First-principles data

According to a learned potential, quasi-harmonic to first order, on a structure that the potential relaxed and DFT didn't, Zr₅Ir₃N (zirconium iridium nitride) (space group P6₃/mcm, no. 193) has a mean linear thermal expansivity at room temperature calculated with a machine-learned force field (MLFF) of 7.9 ×10⁻⁶ K⁻¹, a mean linear thermal expansion coefficient from 300 to 1000 K predicted by a machine-learning potential of 8.3 ×10⁻⁶ K⁻¹, an average Grüneisen parameter at room temperature from a machine-learning potential of 2.05, a MLIP-predicted isochoric thermal pressure coefficient at room temperature of 4.62 MPa/K, a lattice thermal expansion coefficient (1/a)(da/dT) at room temperature with an ML potential of 5.7 ×10⁻⁶ K⁻¹ and a b-axis CTE at room temperature (ML potential) of 5.7 ×10⁻⁶ K⁻¹.